DFT results

At the HSE level, NiHfSi₂ (P4/nmm) shows a theoretical band gap E_g of 0.00 eV. According to r2SCAN+D3(BJ), face-centered cubic Ir (under uniaxial strain of -2.25% in the [111] direction, other dimensions fixed) has a theoretical band gap E_g of 0.00 eV. Measurements on unstrained Ir (fcc, Fm-3m) find a band gap of 0 eV (a metal, no gap). According to B1WC, InS (R-3m) (-1% biaxial strain in the (0001) plane) has a theoretical band gap E_g of 1.80 eV. As measured, unstrained InS (orthorhombic, Pnnm) has a band gap of 1.9 eV. At the HISS level, ZnPt₂ScSr (I4̄m2) shows a theoretical band gap E_g of 0.00 eV. According to SCAN+rVV10, Po₃Se₂S₄ (P1) has a theoretical band gap E_g of 0.88 eV. According to HISS, SnPb₅S₅Te (P3m1) (remark: doubtful) has a theoretical band gap E_g of 0.68 eV. According to r²SCAN, Zn₃MgCsP₃ (Pmm2) has a theoretical band gap E_g of 0.84 eV. At the HSE12s level, ordered In₀.₅Al₁.₅NAs (P3m1) (shear strain of +3.6% between the [11̄00] and [112̄0] directions) shows a theoretical band gap E_g of 0.00 eV.